Q: What does r2SCAN ΔSCF on HSE06 geometries give for an O atom (bonded to 1 N at 1.42 Å and 2 In at 2.17 to 2.23 Å; bonded to the added N; 6.9 Å into the amorphous In3GaZn2O8 from the other interface) at an O vacancy with added N (charge +4; spin moment 1 μB; 6.9 Å into the amorphous In3GaZn2O8 from the interface) in a stack of a-Al₂O₃/a-In₃GaZn₂O₈ stack (remark: atoms' shifts narrowly missed their lab check; one small model of the interface; the mean of any spin-split line; includes a wider rearrangement of the stack; an unsure alignment; atoms move off their sites)?
A: The O 1s chemical shift from the average binding energy in the bulk-like region of the amorphous In₃GaZn₂O₈ in the absence of the defect is 3.14 eV.

Task: estimate the rev-vdW-DF2 result for the reaction Ru(C2H5)Cp(CO)2* → Ru(C2H5)(CO)2* + (Cp)* on Ru(0001) precovered with 3.1 C2H5 per nm² (periodic surface cell of 1.59 square nanometres) (remark: this method missed its lab check on clean surfaces' barriers; the barrier may be too high, as the path starts above the reactants' lowest state; the path may rise further; only an estimate, as no saddle converged).
Answer: forward barrier E_a,fwd, referenced to the adsorbed reactant 0.78 eV

Task: estimate the r2SCAN+rVV10 result for the reaction Mg-O + HCl → Mg-Cl + H-O of one molecule with one Mg-O bond in glassy MgSiO₃ (one Mg–O bond (1.91 Å, chosen for a low saddle-point energy), Mg under attack 5-fold coordinated by O, leaving O shared by 1 Si and 2 Mg at 88° and 170° to the bond) (remark: this method missed its lab check on reaction energies; a learned potential made the glass; other bonds change too; the search is unsure in glasses with a metal; the molecule falls apart with no barrier; the attacked bond doesn't fully break).
Answer: reaction free energy ΔG (T = 25 °C, p = 1 bar for each gas) -0.75 eV, reaction free energy ΔG (T = 400 °C, p = 1 bar for each gas) -0.16 eV and reaction free energy ΔG (T = 900 °C, p = 1 bar for each gas) 0.60 eV

Q: What does r2SCAN+rVV10 on r2SCAN geometries give for amorphous SiOₓ (x = 1.5) containing one interstitial Ag atom (charge state +1, averaged over cells) (remark: not checked against measurements; the glass is a bond-switching model)?
A: The E_m (10 Å, from lowest-energy site) is 0.45 eV.

Q: What does r2SCAN with a full core hole give for an O atom (neighbours Ga at 1.85 Å (which has 4 O), In at 2.14 Å (5 O), In at 2.32 Å (6 O), In at 2.33 Å (6 O)) in a-InGaO (In:Ga = 2:1) (sample 6, generated by quenching, no defect introduced, smeared by 1 eV, energy axis anchored to the peak position measured for ZnO) (remark: not checked against measurements; a learned potential made the glass)?
A: The oxygen K-edge photoabsorption cross section at peak 1 of 2 is 1.11 Mb and the X-ray absorption cross-section σ at the 2nd of 2 O K-edge peaks is 0.80 Mb.

Task: estimate the r2SCAN on HSE06 geometries result for Bi at the Hf position in hafnium silicate in I4₁/amd (charge 0, spin 1/2, about D2d symmetry, nucleus: O with 1 Si at 1.63 Å, 1 Hf at 2.20 Å and 1 Bi at 2.21 Å, 2.21 Å from the atom with the most spin, mean of 4 alike) (remark: in a test radical the isotropic part was over 25% off the all-electron value).
Answer: ¹⁷O A_iso -63.7 MHz and ¹⁷O anisotropic hfi parameter (A∥ − a)/2 -16.4 MHz

Task: estimate the DFT-HSE06 result for Sr at the Zr position in monoclinic zirconium dioxide in P2₁/c (charge -1, spin 1/2, about C1 symmetry, nucleus: Zr with 7 O at 1.98 to 2.34 Å, 2.11 Å from the atom with the most spin) (remark: this charge is never the stable one; the isotropic part lacks core polarization).
Answer: ⁹¹Zr anisotropic hyperfine coupling constant b (A∥ = a + 2b) -1.02 MHz

Q: What does LAK on r2SCAN geometries give for a Ga atom (with a share of the trapped electrons; neighbours O at 1.84, 1.94 and 2.02 Å; nearest metal In at 2.79 Å; 4.09 Å from the defect) at an O vacancy holding one H (charge -1; as H on metal; the missing O was bonded to 1 In and 2 Ga; nearest metals Ga at 1.7 Å, In at 2.0 Å, Ga at 3.0 Å, Ga at 3.5 Å and Ga at 3.5 Å) in a-InGaO (In:Ga = 1:1) (remark: such values missed their lab check; a learned potential made the glass; it may ionize in a larger cell; metals trap two of the electrons, and in HSE06 such forms are almost never as stable as charge +1; includes a lasting rearrangement of the glass)?
A: The gallium-71 quadrupolar coupling C_Q is -23.6 MHz and the η (EFG) is 0.86.

Task: estimate the r2SCAN+rVV10 on r2SCAN geometries result for a-SiO₂ (low density) containing one interstitial Ga atom (most stable site in each amorphous cell, cell-averaged) (remark: not checked against measurements; the glass is a bond-switching model; inside a band).
Answer: trap level E_t − E_v (2+/1+) -0.22 eV

Q: What does HSE06 on r2SCAN geometries give for an O atom (bonded to 4 In; 2.80 Å from the defect) at interstitial H (charge -1; as H on metal; nearest metals In at 2.0 Å, In at 2.1 Å, In at 2.4 Å, In at 2.8 Å and In at 3.3 Å) in non-crystalline In₂O₃ (remark: such values missed their lab check; a learned potential made the glass; usually not the lowest form at this charge)?
A: The ¹⁷O NMR quadrupolar coupling parameter C_Q is -2.98 MHz.

Task: estimate the rev-vdW-DF2 result for Al(CH3CH(CH2)CH3)3 adsorbed on Al/Sc-terminated Al3Sc(111) precovered with 10.3 Sc per nm² (periodic surface cell of 2.03 square nanometres) (remark: the surface itself rearranges).
Answer: Bader net charge Q_ads -1.94 e, ΔWF on adsorption -0.59 eV and wavenumber of the stiffest harmonic adsorbate mode 3015 cm-1

Task: estimate the r2SCAN + harmonic transition-state theory result for an In dangling bond (backed by two As and one O) near the interface of Al2O3 on In-terminated InAs(001) (0.7 Å into the InAs from interface 2, the lower cation-terminated (001) face of InAs against Al2O3, total charge +1, reaction: In-H + H on an anion → bare In + H2) (remark: one path at one site in one model; only H's modes are counted, with one too many at the saddle; no tunnelling; not checked against measurements).
Answer: factor by which the forward reaction is faster with hydrogen than with deuterium at 125 °C 1.6 and factor by which the forward reaction is faster with hydrogen than with deuterium at 400 °C 1.2

Q: What does LDA on r2SCAN+rVV10 geometries give for an isolated slab with 6 metal-atom layers built from bulk P21/c Hf₀.₅Zr₀.₅O₂ in the (1̄11) orientation (Hf and Zr in alternate planes, with 2 H2O taken up on each face, doped with 2 Y for Hf and 1 O vacancy per 44 Å² cell, dopants in the middle layers) (remark: not checked against measurements; sensitive to the arrangement of H; its sign can depend on which middle layer the dopants took)?
A: The ΔE_vac(doped) − ΔE_vac(undoped), both taken as the originally higher-E_vac face minus the originally lower one is -0.19 eV.

Task: estimate the DFT-HSE06 result for a complex of a Ga vacancy and Zn at the Ga position in ZB gallium arsenide (total magnetization (μB): 2 for q = 0, 1 for q = -1) (remark: the same atoms are lower as another defect; it has rearranged away from the named sites; such values missed their lab check).
Answer: relaxation energy in charge state 0, from the equilibrium geometry of charge state -1 0.47 eV and relaxation energy in charge state -1, from the equilibrium geometry of charge state 0 0.59 eV

Task: estimate the DFT-r2SCAN result for an O atom (bonded to 2 In and 2 Zn; to 2 In and 1 Zn without the defect; 3.69 Å from the defect) at interstitial H (charge -1; as a hydroxyl; nearest metals Zn at 2.4 Å, Zn at 2.5 Å, In at 2.7 Å, In at 3.0 Å and Zn at 3.1 Å) in a-In–Ga–Zn–O with cation ratio In:Ga:Zn = 5:1:3 (remark: such values missed their lab check; a learned potential made the glass; it may ionize in a larger cell; metals trap two of the electrons, and in HSE06 such forms are almost never as stable as charge +1).
Answer: ¹⁷O NMR quadrupolar coupling parameter C_Q 1.64 MHz and η (EFG) 0.71

Q: What does HSE06-D3(BJ)//r2SCAN+rVV10 with a ωB97M-V cluster correction give for the reaction O-Ta(NMe2)4* → O-Ta(NMe2)2(NMeCH2)* + HNMe2 (hydrogen transfer between ligands; following O-H* + Ta(NMe2)5 → O-Ta(NMe2)4* + HNMe2; the grafted Ta is bonded to one O of the surface) on α-cristobalite SiO₂(101) surface with 4.9 single silanol groups/nm² (computational cell spanning 1.63 nm^2) (remark: not checked against measurements)?
A: The energy of the separated products relative to the initial state is 1.20 eV, the ΔE_rxn to the adsorbed products, prior to product desorption is 0.68 eV and the E_des of the gas-phase product is 0.53 eV.

Q: What does DFT-PBEsol give for a (110) superlattice of perovskite BaTiO3 and BaZrO3 (2 and 2 cation planes in turn, stress-free, space group Pma2, pseudocubic axes a ≤ b, single domain at 0 K and fixed strain) (remark: the same calculation in r2SCAN+rVV10 missed its lab check; the cell is polar, so this may be a frozen ferroelectric's response)?
A: The out-of-plane dielectric constant between fields of ±1 MV/cm is 85.8, the out-of-plane polarisation induced by a field of 1 MV/cm is 7.51 μC cm⁻² and the energy storage density at 1 MV/cm perpendicular to the layers is 3.65 J/cm³.

Q: What does HSE06-D3//r2SCAN+rVV10 give for OH adsorbed on amorphous Ta2O5 with 4.7 OH per nm² (coverage 0.79 per nm², reacted: OH2 (with H from the surface, unbound)) (remark: not checked against measurements; one small patch, and a learned potential made the glass; the surface is metastable, as it has a lower form; other products may be lower)?
A: The reactive adsorption energy from the gas (negative if exothermic) is -1.09 eV.

Task: estimate the harmonic transition-state theory on rev-vdW-DF2 result for the reaction Si3H8* → SiH3SiHSiH3* + H* on Si-terminated tetragonal MoSi2(112) precovered with 6.5 Br per nm² (1.24 nm² cell) (remark: this method missed its lab check on clean surfaces' barriers; the surface itself rearranges; the layer rearranges into a higher form than its reference, and a lower one may exist; the layer has a lower arrangement that the search missed).
Answer: log₁₀(k_−1/s⁻¹), reverse step, per site with θ = 1 for each reacting adsorbate, T = 300 °C 2.2

Q: What does HSE06 ΔSCF on r2SCAN geometries give for an O atom (of a hydroxyl; neighbours Zn at 1.97 Å (which has 4 O), Zn at 2.07 Å (4 O), Zn at 2.08 Å (4 O); H at 0.973 Å; 0.97 Å from the defect) at interstitial H (charge +1; as a hydroxyl; nearest metals Zn at 2.5 Å, Zn at 2.5 Å, Zn at 2.5 Å, Zn at 2.8 Å and Zn at 2.8 Å) in a-GaZnO (Ga:Zn = 1:2) (remark: a learned potential made the glass; without the cell's charged background, about 0.2 eV higher per unit of positive charge)?
A: The O 1s BE shift vs. mean O BE of the defect-free film is 2.37 eV.

Task: estimate the r2SCAN+rVV10//rev-vdW-DF2 result for Si2H6 adsorbed on Si-terminated CoSi2(111) precovered with 2.7 Me-amd per nm² (1.49 nm² cell, Me-amd: N,N'-dimethylacetamidinate) (remark: the same calculation in rev-vdW-DF2 missed its lab check on clean surfaces; the layer has a lower arrangement that the search missed; the clean surface's cell may differ in width).
Answer: E_ads − E_ads(clean surface), positive if weaker -0.11 eV

Q: What does HSE06 on r2SCAN geometries give for an O atom (bonded to 3 Ga; 3.22 Å from the defect) at an O vacancy (charge +2; the missing O was bonded to 3 Ga; nearest metals Ga at 2.0 Å, Ga at 2.1 Å, Ga at 2.7 Å, Ga at 2.9 Å and Ga at 3.3 Å) in a-GaZnO (Ga:Zn = 5:1) (remark: such values missed their lab check; a learned potential made the glass; includes a lasting rearrangement of the glass)?
A: The ¹⁷O NMR quadrupolar coupling parameter C_Q is 5.90 MHz.

Q: What does HSE06 ΔSCF give for an Al atom (bonded to 5 O at 1.84 to 1.98 Å; 3.0 Å from the defect's centre; 1.7 Å into the amorphous Al2O3 from the interface at the Si face (0001) of 4H-SiC) at interstitial H (charge +1; 1.2 Å into the amorphous Al2O3 from the interface at the Si face (0001) of 4H-SiC) in a stack of Al₂O₃/4H-SiC(0001) (remark: atoms' shifts narrowly missed their lab check; one small model of the interface; the frozen core made Al's shifts 12% off in test molecules)?
A: The Al 2p binding energy shift with respect to the same atom without the defect is 0.19 eV.

Task: estimate the DFT-r2SCAN result for C on O's site in hexagonal La2O3 in P-3m1 (net spin 0 μB at charge +4 and 1 μB at charge +3, in a metastable form at charge +4) (remark: one charge is never the lowest (negative U); the host also self-traps holes; such values missed their lab check).
Answer: FWHM at 0 K of the luminescence from hole capture by a centre of charge +3 0.48 eV